According to DFT (r2SCAN), (111) cleavage with Al replacing Si atoms at the fracture plane in Si (elemental silicon) (Fd-3m) (aluminum sheet concentration 1.95/nm², equivalent to 1 in every 4 primitive planar cells, neutral supercell, split at an interlayer distance of 2.36 Å) (remark: not checked against measurements) has a change in the rigid work of separation per Al atom (from the pure crystal's) of -0.51 eV, a peak traction (in rigid separation) of 21.0 GPa and a relative change in the peak traction (from the pure crystal's) of -5.5 %.